formula	symmetry	system	functional	result
HfNb2	P-6m2, No. 187	-	SCAN	density of electronic states g(E) within roughly 0.2 eV on either side of the Fermi level 1.109 states/eV per atom; Fermi velocity averaged over the Fermi surface 3.539 10⁵ m/s
Hf3Se4Te2	P-3m1, No. 164	-	LDA	density of electronic states g(E) within roughly 0.2 eV on either side of the Fermi level 0.217 states/eV per atom
Nb5Cr	Cmmm	-1.2% biaxial strain in the (010) plane	r2SCAN	density of electronic states g(E) within roughly 0.2 eV on either side of the Fermi level 1.256 states/eV per atom; ΔE vs. the undeformed cell 2.272 meV/atom; average in-plane stress (σ_xx + σ_yy)/2 (tensile > 0) -1.487 GPa
Zr2As	P4/nmm	-	LDA (VWN)	density of electronic states g(E) within roughly 0.2 eV on either side of the Fermi level 0.608 states/eV per atom
ZrIrCuIn	F-43m	-	PBEsol	density of electronic states g(E) within roughly 0.2 eV on either side of the Fermi level 0.708 states/eV per atom; Fermi velocity averaged over the Fermi surface 3.701 10⁵ m/s; Voigt–Reuss–Hill shear modulus 41.34 GPa; VRH Young's modulus 114.7 GPa; second-order elastic constant C11 192.9 GPa; second-order elastic constant C12 158.5 GPa
Ag2Sb2Sn	R-3m, No. 166	-	HLE17	density of electronic states g(E) within roughly 0.2 eV on either side of the Fermi level 0.484 states/eV per atom
BaCu2AlS4	I-42m	-	TPSS	density of electronic states g(E) within roughly 0.2 eV on either side of the Fermi level 0.487 states/eV per atom
CrB-type yttrium monosilicide	-	+3% biaxial strain in the (100) plane	LDA	density of electronic states g(E) within roughly 0.2 eV on either side of the Fermi level 0.606 states/eV per atom; Fermi velocity averaged over the Fermi surface 3.936 10⁵ m/s; ΔE vs. the undeformed cell 21.99 meV/atom; average in-plane stress (σ_xx + σ_yy)/2 (tensile > 0) 5.307 GPa
PSn2Ti3Zr3	P-62m, No. 189	-	BEEF-vdW	density of electronic states g(E) within roughly 0.2 eV on either side of the Fermi level 0.435 states/eV per atom
tantalum digermanide (TaGe2)	Fddd, No. 70	-	AM05	density of electronic states g(E) within roughly 0.2 eV on either side of the Fermi level 0.335 states/eV per atom
BaSrCuAg	F-43m	on the lattice of BaSrPdAg	HISS	density of electronic states g(E) within roughly 0.2 eV on either side of the Fermi level 0.696 states/eV per atom; Fermi velocity averaged over the Fermi surface 5.320 10⁵ m/s
Mg2Ti3	R-3m, No. 166	-	PBEsol	density of electronic states g(E) within roughly 0.2 eV on either side of the Fermi level 1.285 states/eV per atom; spin polarisation in the vicinity of the Fermi level -1.33 %; second-order elastic constant C11 128.8 GPa; second-order elastic constant C12 59.34 GPa; second-order elastic constant C13 47.73 GPa; second-order elastic constant C33 138.2 GPa
CaIr2O6	P-31m, No. 162	-	r2SCAN	density of electronic states g(E) within roughly 0.2 eV on either side of the Fermi level 0.522 states/eV per atom; spin polarisation in the vicinity of the Fermi level -82.44 %; maximum site-projected spin moment 0.918 μ_B
D022 TaNi3	I4/mmm	+2.4% biaxial strain in the (100) plane, other dimensions held	r2SCAN+SOC	density of electronic states g(E) within roughly 0.2 eV on either side of the Fermi level 0.390 states/eV per atom; Fermi velocity averaged over the Fermi surface 4.261 10⁵ m/s; ΔE vs. the undeformed cell 21.21 meV/atom; average in-plane stress (σ_xx + σ_yy)/2 (tensile > 0) 11.14 GPa
CoCuNi	I4mm, No. 107	-	HISS	density of electronic states g(E) within roughly 0.2 eV on either side of the Fermi level 0.318 states/eV per atom; spin polarisation in the vicinity of the Fermi level -41.82 %; maximum site-projected spin moment 2.343 μ_B
YTiMoIr2	I-4m2	-	LDA	density of electronic states g(E) within roughly 0.2 eV on either side of the Fermi level 0.688 states/eV per atom
CuPdZn2	P4/mmm, No. 123	-	HSE06	density of electronic states g(E) within roughly 0.2 eV on either side of the Fermi level 0.284 states/eV per atom; Fermi velocity averaged over the Fermi surface 9.789 10⁵ m/s
hexagonal Sb2Te	P-3m1, No. 164	+1.5% biaxial strain in the (10-10) plane, other dimensions held	r2SCAN+D3(BJ)	density of electronic states g(E) within roughly 0.2 eV on either side of the Fermi level 0.060 states/eV per atom; ΔE vs. the undeformed cell 3.451 meV/atom; average in-plane stress (σ_xx + σ_yy)/2 (tensile > 0) 1.137 GPa
SnTi2	P63/mmc, No. 194	-1.5% biaxial strain in the (0001) plane	r2SCAN	density of electronic states g(E) within roughly 0.2 eV on either side of the Fermi level 0.464 states/eV per atom; ΔE vs. the undeformed cell 8.336 meV/atom; average in-plane stress (σ_xx + σ_yy)/2 (tensile > 0) -5.077 GPa
CGe8Sn	R3m, No. 160	-	r2SCAN	density of electronic states g(E) within roughly 0.2 eV on either side of the Fermi level 0.074 states/eV per atom
YScC	P2/m	-	r2SCAN	density of electronic states g(E) within roughly 0.2 eV on either side of the Fermi level 0.763 states/eV per atom
BaAgZn2Ga	Imm2	-	r2SCAN+SOC	density of electronic states g(E) within roughly 0.2 eV on either side of the Fermi level 0.427 states/eV per atom
Sr2Zn2GeSn	P-6m2	-	WC	density of electronic states g(E) within roughly 0.2 eV on either side of the Fermi level 0.194 states/eV per atom
CuHf2Ir	Fm-3m, No. 225	-	PBEsol	density of electronic states g(E) within roughly 0.2 eV on either side of the Fermi level 0.679 states/eV per atom; Fermi velocity averaged over the Fermi surface 4.182 10⁵ m/s